{"formula": "ordered Cd0.5Hg0.5As2", "sg": "F222", "xc": "DFT-PBEsol", "atomic volume [Å³/atom]": 25.0}
{"formula": "NbCaO3", "sg": "R3c", "xc": "DFT-r2SCAN", "lattice parameter a [Å]": 5.598, "c-axis lattice parameter [Å]": 13.72}
{"formula": "Sc3Sb2S", "sg": "P-3m1", "xc": "HSEsol+SOC", "calculated E_gap [eV]": 0.00}
{"formula": "Mn2Ga2Si", "sg": "P-3m1", "xc": "r2SCAN+rVV10", "ΔHf [eV per atom]": -0.18}
{"formula": "ordered In0.5Ga0.5N(100) surface", "sg": "Pmc21", "case": "t_film = 8.3 Å", "xc": "DFT-HSE06", "electron affinity [eV]": 4.24}
{"formula": "BiIn2Pd8", "sg": "P4/mmm", "case": "neutral bismuth self-interstitial, 33-atom supercell", "xc": "DFT-HSE06", "density of electronic states g(E) within roughly 0.4 eV on either side of the Fermi level [states/eV per atom]": 0.270}
{"formula": "Ti3C2O", "sg": "C2/m", "xc": "DFT-r2SCAN", "lattice parameter a [Å]": 5.278, "b-axis lattice constant [Å]": 9.124, "c-axis lattice parameter [Å]": 5.296}
{"formula": "Li3NbO4", "sg": "I-43m", "case": "Al substituting for Nb, 1 in 4", "xc": "DFT-PBEsol", "substitutional energy [eV]": 4.95}
{"formula": "NbTi3O8", "sg": "C2/m", "case": "neutral O interstitial, 36-atom cell, from the pure elements", "xc": "MACE-MPA-0 (machine-learned potential)", "defect formation energy [eV]": -1.12}
{"formula": "Li2Si3GeAs6", "sg": "P1", "xc": "DFT-PBEsol", "ΔHf [eV per atom]": -0.16}
{"formula": "USiS(100) surface", "sg": "P4/nmm", "case": "t_film = 5.6 Å", "xc": "DFT (LDA)", "WF [eV]": 3.91}
{"formula": "Al4Ga4As7Sb", "sg": "Cm", "case": "germanium at the aluminum position (site 4 of 4), 1 of 8 replaced", "xc": "DFT-r2SCAN", "lattice parameter a [Å]": 26.52, "b-axis lattice constant [Å]": 4.090, "c-axis lattice parameter [Å]": 7.024, "⟨d⟩ from the doped site to its 4 NNs [Å]": 2.520, "ΔV/V (per-atom volumes) [%]": 0.765}
{"formula": "CuHfGeSi(101) surface", "sg": "P4/nmm", "case": "t_film = 10.3 Å", "xc": "DFT-r2SCAN", "surface energy γ [J/m²]": 1.79}
{"formula": "WReS2Se2", "sg": "Cm", "case": "sheet, 2 layers", "xc": "r2SCAN+D3(BJ)", "remark": "doubtful", "WF [eV]": 4.20}
{"formula": "GaInBaO4", "sg": "Imma", "xc": "DFT-PBEsol", "electron effective mass [mₑ]": 0.28}
{"formula": "Au2Ni2Co2Mn2N", "sg": "Fmmm", "xc": "optB88-vdW", "remark": "doubtful: it includes the strain energy of another functional's geometry", "ΔHf [eV per atom]": -0.06}
{"formula": "ZnZr3N(110) surface", "sg": "Cmcm", "case": "t_film = 9.5 Å", "xc": "r2SCAN+rVV10", "surface energy γ [J/m²]": 2.36}
{"formula": "Cu2AuSiS4(100) surface", "sg": "I-42m", "case": "t_film = 5.4 Å", "xc": "DFT-PBEsol", "surface energy γ [J/m²]": 0.56}
{"formula": "Zn6GeO8", "sg": "Fm-3m", "xc": "rigid-ion Morse (force field)", "atomic volume [Å³/atom]": 9.7}
{"formula": "TaHf2VC4", "sg": "R-3m", "xc": "DFT-PBEsol", "frequency of the lowest Γ-point optical mode (negative values denote imaginary frequencies) [cm^-1]": 104.7}
{"formula": "Al4CoRhRu2", "sg": "R3m", "xc": "DFT-PBEsol", "calculated E_gap [eV]": 0.00}
{"formula": "BiAlSe", "sg": "P21/m", "case": "freestanding sheet, 1-layer", "xc": "GAM", "remark": "doubtful: it includes the strain energy of another functional's geometry", "ΔHf [eV per atom]": 0.04}
{"formula": "ZnHgBeS3(100) surface", "sg": "Imm2", "case": "t_film = 3.7 Å", "xc": "DFT-r2SCAN", "ionisation energy [eV]": 5.59}
{"formula": "Ni2Sc2Si", "sg": "Immm", "case": "gallium at the silicon position, 25% Ga doping", "xc": "DFT-PBEsol", "density of electronic states g(E) within roughly 0.4 eV on either side of the Fermi level [states/eV per atom]": 0.750}